First-principles data

GGA-PBE predicts that InAl2GaPAs3 [Pm] (+1.5% biaxial strain in the (001) plane, other dimensions held) has a theoretical Eg (direct) of 0.660 eV.
GGA-PBEsol gives NbFeSb half-Heusler a theoretical Eg (direct) of 1.230 eV.